DFT results

According to DFT-LDA, wurtzite GaN containing 16.7 at.% lutetium relative to total cations ((0001) film at 0% biaxial strain, one quasi-random Ga40Lu8N48 cell, single domain) (remark: not checked against measurements) has an elastic stiffness constant C11 of 305 GPa, an elastic stiffness constant C12 of 139 GPa, an elastic stiffness constant C13 of 119 GPa, an elastic stiffness constant C33 of 298 GPa and an elastic stiffness constant C44 of 80 GPa.
According to hybrid DFT (HSE06), wurtzite Al₀.₇₅Sc₀.₂₅N containing 50 at.% gallium relative to total cations (stress-free, one quasi-random Ga24Sc12Al12N48 cell, single domain) (remark: not checked against measurements) has an elastic stiffness constant C11 of 315 GPa, an elastic stiffness constant C12 of 141 GPa, an elastic stiffness constant C13 of 121 GPa, an elastic stiffness constant C33 of 271 GPa and an elastic stiffness constant C44 of 91 GPa.
According to hybrid DFT (HSE06), (Li, P)-codoped w-AlN with Li on 12.5% and P on 12.5% of cation sites (stress-free, one quasi-random Al36Li6P6N48 cell, single domain) (remark: not checked against measurements) has an elastic stiffness constant C11 of 325 GPa, an elastic stiffness constant C12 of 112 GPa, an elastic stiffness constant C13 of 100 GPa, an elastic stiffness constant C33 of 263 GPa and an elastic stiffness constant C44 of 102 GPa.
According to DFT (PBEsol), (Sr, Hf)-codoped w-GaN with Sr on 12.5% and Hf on 12.5% of cation sites (stress-free, one quasi-random Ga36Sr6Hf6N48 cell, single domain) (remark: not checked against measurements) has an elastic stiffness constant C11 of 239 GPa, an elastic stiffness constant C12 of 116 GPa, an elastic stiffness constant C13 of 100 GPa, an elastic stiffness constant C33 of 244 GPa and an elastic stiffness constant C44 of 63 GPa.
At the r2SCAN+rVV10 level, ZrO₂, polar orthorhombic Pca21 structure, O sublattice 3.12% vacant with no charge compensation ((111) film at +2% biaxial strain, Zr32O62 cell, single domain, axis 1 the long one and 3 along the polarization as counted from fluorite) (remark: not checked against measurements) shows an elastic stiffness constant C11 of 308 GPa, an elastic stiffness constant C22 of 355 GPa, an elastic stiffness constant C33 of 336 GPa, an elastic stiffness constant C23 of 107 GPa, an elastic stiffness constant C13 of 82 GPa and an elastic stiffness constant C12 of 112 GPa.
According to DFT-LDA, (Zn, Ti)-codoped w-GaN with Zn on 8.33% and Ti on 8.33% of cation sites (stress-free, one quasi-random Ga40Zn4Ti4N48 cell, single domain) (remark: not checked against measurements) has an elastic stiffness constant C11 of 340 GPa, an elastic stiffness constant C12 of 142 GPa, an elastic stiffness constant C13 of 110 GPa, an elastic stiffness constant C33 of 361 GPa and an elastic stiffness constant C44 of 86 GPa.
According to DFT (PBEsol), wurtzite AlN with Sc on 45.8% of the cation sites (stress-free, one quasi-random Al26Sc22N48 cell, single domain) has an elastic stiffness constant C11 of 281 GPa, an elastic stiffness constant C12 of 162 GPa, an elastic stiffness constant C13 of 140 GPa, an elastic stiffness constant C33 of 107 GPa and an elastic stiffness constant C44 of 110 GPa.
According to DFT-LDA, HfO₂ (polar orthorhombic Pca2₁) doped with Sc on 12.5% of the cation sublattice and charge-balanced by vacancies on 3.12% of O sites ((001) film at +2% biaxial strain, one quasi-random Hf28Sc4O62 cell, single domain, axis 1 the long one and 3 along the polarization as counted from fluorite) (remark: not checked against measurements) has an elastic stiffness constant C11 of 314 GPa, an elastic stiffness constant C22 of 369 GPa, an elastic stiffness constant C33 of 357 GPa, an elastic stiffness constant C23 of 116 GPa, an elastic stiffness constant C13 of 99 GPa and an elastic stiffness constant C12 of 105 GPa.
According to DFT (r2SCAN), wurtzite AlN containing 8.33 at.% lanthanum relative to total cations ((0001) film at +3% biaxial strain, one quasi-random Al44La4N48 cell, single domain) (remark: not checked against measurements) has an elastic stiffness constant C11 of 291 GPa, an elastic stiffness constant C12 of 96 GPa, an elastic stiffness constant C13 of 101 GPa, an elastic stiffness constant C33 of 269 GPa and an elastic stiffness constant C44 of 108 GPa.
At the DFT (PBEsol) level, wurtzite Ga0.75Sc0.25N with In on 12.5% of the cation sites (stress-free, one quasi-random Ga30Sc12In6N48 cell, single domain) (remark: not checked against measurements) shows an elastic stiffness constant C11 of 269 GPa, an elastic stiffness constant C12 of 131 GPa, an elastic stiffness constant C13 of 113 GPa, an elastic stiffness constant C33 of 241 GPa and an elastic stiffness constant C44 of 70 GPa.
At the DFT (r2SCAN) level, wurtzite AlN containing 16.7 at.% neodymium relative to total cations (stress-free, one quasi-random Al40Nd8N48 cell, single domain) (remark: not checked against measurements) shows an elastic stiffness constant C11 of 300 GPa, an elastic stiffness constant C12 of 131 GPa, an elastic stiffness constant C13 of 107 GPa, an elastic stiffness constant C33 of 309 GPa and an elastic stiffness constant C44 of 86 GPa.
According to DFT (r2SCAN), polar orthorhombic (Pca21) HfO2 with Ca on 3.12% of the cation sites and compensating vacancies on 1.56% of the O sites ((111) film at +3% biaxial strain, one quasi-random Hf31CaO63 cell, single domain, axis 1 the long one and 3 along the polarization as counted from fluorite) (remark: not checked against measurements) has an elastic stiffness constant C11 of 127 GPa, an elastic stiffness constant C22 of 348 GPa, an elastic stiffness constant C33 of 347 GPa, an elastic stiffness constant C23 of 88 GPa, an elastic stiffness constant C13 of 3 GPa and an elastic stiffness constant C12 of 39 GPa.
At the DFT (r2SCAN) level, polar orthorhombic (Pca21) HfO2 with Al on 3.12% of the cation sites and V on 3.12% of the cation sites (stress-free, one quasi-random Hf30AlVO64 cell, single domain, axis 1 the long one and 3 along the polarization as counted from fluorite) (remark: not checked against measurements) shows an elastic stiffness constant C11 of 296 GPa, an elastic stiffness constant C22 of 391 GPa, an elastic stiffness constant C33 of 395 GPa, an elastic stiffness constant C23 of 127 GPa, an elastic stiffness constant C13 of 84 GPa and an elastic stiffness constant C12 of 114 GPa.
According to DFT (PBEsol), wurtzite AlN with germanium substituted on 18.8% of cation sites and a compensating cation-vacancy concentration of 6.25% of cation sites (stress-free, one quasi-random Al36Ge9N48 cell, single domain) (remark: not checked against measurements) has an elastic stiffness constant C11 of 328 GPa, an elastic stiffness constant C12 of 116 GPa, an elastic stiffness constant C13 of 93 GPa, an elastic stiffness constant C33 of 310 GPa and an elastic stiffness constant C44 of 97 GPa.
According to DFT (r2SCAN), (Mg, Ti)-codoped w-AlN with Mg on 4.17% and Ti on 4.17% of cation sites (stress-free, one quasi-random Al44Mg2Ti2N48 cell, single domain) (remark: not checked against measurements) has an elastic stiffness constant C11 of 386 GPa, an elastic stiffness constant C12 of 138 GPa, an elastic stiffness constant C13 of 110 GPa, an elastic stiffness constant C33 of 350 GPa and an elastic stiffness constant C44 of 118 GPa.
According to r2SCAN+rVV10, O-doped wurtzite AlN with O on 6.25% of anion sites and charge-compensating vacancies on 2.08% of cation sites ((0001) film at +2% biaxial strain, Al47N45O3 cell, single domain) (remark: not checked against measurements) has an elastic stiffness constant C11 of 356 GPa, an elastic stiffness constant C12 of 108 GPa, an elastic stiffness constant C13 of 104 GPa, an elastic stiffness constant C33 of 307 GPa and an elastic stiffness constant C44 of 124 GPa.
At the DFT (r2SCAN) level, polar orthorhombic (Pca21) HfO2 with Y on 12.5% of the cation sites and compensating vacancies on 3.12% of the O sites, with the dopants filling adjacent cation planes in turn, normal to the polar phase's c axis (stress-free, Hf28Y4O62 cell, single domain, axis 1 the long one and 3 along the polarization as counted from fluorite) (remark: not checked against measurements; a more distorted form of the stress-free polar phase is lower) shows an elastic stiffness constant C11 of 357 GPa, an elastic stiffness constant C22 of 389 GPa, an elastic stiffness constant C33 of 389 GPa, an elastic stiffness constant C23 of 131 GPa, an elastic stiffness constant C13 of 108 GPa and an elastic stiffness constant C12 of 142 GPa.
At the DFT (r2SCAN) level, Ce-doped o-ZrO₂ (Pca2₁) at 6.25% of the cation sites, with the dopants layered in successive adjacent cation planes perpendicular to b (stress-free, Zr30Ce2O64 cell, single domain, axis 1 the long one and 3 along the polarization as counted from fluorite) (remark: not checked against measurements) shows an elastic stiffness constant C11 of 342 GPa, an elastic stiffness constant C22 of 379 GPa, an elastic stiffness constant C33 of 370 GPa, an elastic stiffness constant C23 of 126 GPa, an elastic stiffness constant C13 of 103 GPa and an elastic stiffness constant C12 of 135 GPa.
At the DFT (PBEsol) level, (Zn, Zr)-codoped w-AlN with Zn on 8.33% and Zr on 8.33% of cation sites ((0001) film at -1% biaxial strain, one quasi-random Al40Zn4Zr4N48 cell, single domain) (remark: not checked against measurements) shows an elastic stiffness constant C11 of 348 GPa, an elastic stiffness constant C12 of 151 GPa, an elastic stiffness constant C13 of 118 GPa, an elastic stiffness constant C33 of 322 GPa and an elastic stiffness constant C44 of 90 GPa.
At the r2SCAN+rVV10 level, wurtzite AlN containing 25 at.% antimony relative to total cations (stress-free, one quasi-random Al36Sb12N48 cell, single domain) (remark: not checked against measurements) shows an elastic stiffness constant C11 of 256 GPa, an elastic stiffness constant C12 of 111 GPa, an elastic stiffness constant C13 of 103 GPa, an elastic stiffness constant C33 of 302 GPa and an elastic stiffness constant C44 of 85 GPa.
According to DFT (r2SCAN), polar orthorhombic (Pca21) Hf0.5Zr0.5O2 with Ce on 6.25% of the cation sites ((001) film at -2% biaxial strain, one quasi-random Hf15Zr15Ce2O64 cell, single domain, axis 1 the long one and 3 along the polarization as counted from fluorite) (remark: not checked against measurements) has an elastic stiffness constant C11 of 434 GPa, an elastic stiffness constant C22 of 404 GPa, an elastic stiffness constant C33 of 419 GPa, an elastic stiffness constant C23 of 153 GPa, an elastic stiffness constant C13 of 138 GPa and an elastic stiffness constant C12 of 192 GPa.
At the DFT-LDA level, Hf₀.₅Zr₀.₅O₂ (polar orthorhombic Pca2₁) doped with Mg on 3.12% of the cation sublattice and charge-balanced by vacancies on 1.56% of O sites ((111) film at -3% biaxial strain, one quasi-random Zr16Hf15MgO63 cell, single domain, axis 1 the long one and 3 along the polarization as counted from fluorite) (remark: not checked against measurements) shows an elastic stiffness constant C11 of 449 GPa, an elastic stiffness constant C22 of 417 GPa, an elastic stiffness constant C33 of 382 GPa, an elastic stiffness constant C23 of 146 GPa, an elastic stiffness constant C13 of 162 GPa and an elastic stiffness constant C12 of 202 GPa.
At the DFT (r2SCAN) level, In- and Ta-codoped o-ZrO₂ (Pca2₁), In at 12.5% and Ta at 12.5% of the cation sublattice (stress-free, one quasi-random Zr24In4Ta4O64 cell, single domain, axis 1 the long one and 3 along the polarization as counted from fluorite) (remark: not checked against measurements) shows an elastic stiffness constant C11 of 279 GPa, an elastic stiffness constant C22 of 368 GPa, an elastic stiffness constant C33 of 360 GPa, an elastic stiffness constant C23 of 120 GPa, an elastic stiffness constant C13 of 74 GPa and an elastic stiffness constant C12 of 109 GPa.
At the DFT (PBEsol) level, O-doped wurtzite Al₀.₇₅Sc₀.₂₅N with O on 6.25% of anion sites and charge-compensating vacancies on 2.08% of cation sites ((0001) film at +3% biaxial strain, one quasi-random Al35Sc12N45O3 cell, single domain) (remark: not checked against measurements) shows an elastic stiffness constant C11 of 271 GPa, an elastic stiffness constant C12 of 118 GPa, an elastic stiffness constant C13 of 116 GPa, an elastic stiffness constant C33 of 148 GPa and an elastic stiffness constant C44 of 111 GPa.
At the DFT (r2SCAN) level, (Mg, W)-codoped w-AlN with Mg on 12.5% and W on 4.17% of cation sites (stress-free, one quasi-random Al40Mg6W2N48 cell, single domain) (remark: not checked against measurements) shows an elastic stiffness constant C11 of 354 GPa, an elastic stiffness constant C12 of 131 GPa, an elastic stiffness constant C13 of 107 GPa, an elastic stiffness constant C33 of 294 GPa and an elastic stiffness constant C44 of 109 GPa.
According to hybrid DFT (HSE06), wurtzite GaN containing 25 at.% ytterbium relative to total cations (stress-free, one quasi-random Ga36Yb12N48 cell, single domain) (remark: not checked against measurements) has an elastic stiffness constant C11 of 278 GPa, an elastic stiffness constant C12 of 131 GPa, an elastic stiffness constant C13 of 115 GPa, an elastic stiffness constant C33 of 254 GPa and an elastic stiffness constant C44 of 78 GPa.
According to DFT (r2SCAN), (Mg, Zr)-codoped w-GaN with Mg on 8.33% and Zr on 8.33% of cation sites ((0001) film at +2% biaxial strain, one quasi-random Ga40Mg4Zr4N48 cell, single domain) (remark: not checked against measurements) has an elastic stiffness constant C11 of 289 GPa, an elastic stiffness constant C12 of 106 GPa, an elastic stiffness constant C13 of 95 GPa, an elastic stiffness constant C33 of 283 GPa and an elastic stiffness constant C44 of 90 GPa.